Within DFT-LDA, the (11-20) face of FeNiAs4 (space group No. 166) (8.2 Å thin film) (remark: doubtful: it includes the strain energy of another functional's geometry) is found to have a surface energy per unit area of 0.9 J/m².

In experiments on Fe (phase not stated), the mean surface energy is 1.915 J/m² (at high temperature, in vacuum or inert gas, zero creep). The (111) face of Fe (space group No. 225) (7.9 Å thin film) was studied in r2SCAN meta-GGA (remark: doubtful: it includes the strain energy of another functional's geometry), where its surface energy per unit area equals 3.0 J/m².

The (100) face of monoclinic CoGe (5.7 Å thin film) was studied in PET-OMat-S (machine-learned potential), where its surface energy per unit area equals 1.7 J/m².

The (10-10) face of HfTi2N3 (space group No. 164) (10.6 Å thin film) was studied in AM05 (remark: doubtful: it includes the strain energy of another functional's geometry), where its surface energy per unit area equals 2.9 J/m².

Within AM05, the (001) surface of InScO3 (space group C2/m) (13.1 Å film) (remark: doubtful: it includes the strain energy of another functional's geometry) is found to have a surface energy per unit area of 0.7 J/m².

The (100) surface of MoSi2-type FeAl2 (space group I4/mmm) (7.4 Å film) was studied in MEAM (force field), where its surface energy per unit area equals 1.5 J/m².

Within DFT (PBE), the (001) face of PtPdTe4 (space group No. 14) (10.0 Å thin film) (remark: doubtful: it includes the strain energy of another functional's geometry) is found to have a surface energy per unit area of 0.2 J/m².

The (010) face of NbW2Mo (space group No. 44) (4.5 Å thin film) was studied in PET-OMAD-S (machine-learned potential), where its surface energy per unit area equals 3.0 J/m².